Simulation summary

Rb2TeBr6 [I4/m], (101) surface, 18.6 Å film
functional: DFT-HSE06
calculated minimum vertical band gap: 2.941 eV